DFT results

## low-density a-InGaZnO₄ (ρ = 5.53 g/cm³), Zn atom (bonded to 5 O; to 4 O without the defect; 3.63 Å from the defect) at interstitial H (charge -1; as H on metal; nearest metals Zn at 1.7 Å, Ga at 1.8 Å, Zn at 2.2 Å, Ga at 2.9 Å and Ga at 3.1 Å)
LAK on r²SCAN geometries results
remark: such values missed their lab check; a learned potential made the glass; usually not the lowest form at this charge
quadrupole coupling C_Q of ⁶⁷Zn: -25.4 MHz

## In-Ga-Zn oxide (amorphous, 1:3:6 metal atomic ratio), Zn atom (bonded to 4 O; 2.63 Å from the defect) at interstitial H (charge -1; as a hydroxyl; nearest metals Zn at 2.5 Å, Ga at 2.5 Å, In at 2.6 Å, Zn at 2.6 Å and Zn at 2.9 Å)
HSE06 on r²SCAN geometries results
remark: such values missed their lab check; a learned potential made the glass; metals trap two of the electrons, and in HSE06 such forms are almost never as stable as charge +1; includes a lasting rearrangement of the glass
quadrupole coupling C_Q of ⁶⁷Zn: 20.6 MHz

## amorphous In-Ga-Zn oxide (In:Ga:Zn = 5:1:6), Zn atom (bonded to 4 O; 3.81 Å from the defect) at an O vacancy (charge +2; the missing O was bonded to 4 In; nearest metals In at 1.7 Å, In at 2.1 Å, In at 2.3 Å, In at 2.5 Å and Zn at 3.2 Å)
r²SCAN results
remark: such values missed their lab check; a learned potential made the glass; includes a lasting rearrangement of the glass
quadrupole coupling C_Q of ⁶⁷Zn: -31.3 MHz
field-gradient asymmetry η: 0.68

## In-Ga-Zn oxide (amorphous, 5:1:3 metal atomic ratio), Zn atom (bonded to 4 O at 1.90 to 2.10 Å), undefected host, quenched structure no. 3
HSE06 on r²SCAN geometries results
remark: such values missed their lab check; a learned potential made the glass
quadrupole coupling C_Q of ⁶⁷Zn: 25.0 MHz